First-principles data

aluminium (Al) (space group #225), adsorbed H* on the (111) facet, non-reconstructed (332) vicinal, 13.1 Å terraces separated by close-packed type-B steps with triangular microfacets, H at the step in 1-fold coordination with edge Al, H–H spacing 8.5 Å along the step; RPBE on rescaled PBEsol geometries (remark: not checked against measurements); E − E(most stable terrace site): -0.30 eV